formula	symmetry	functional	atomic volume [Å³/atom]
Ni4LaP3	No. 123	PBEsol	14.1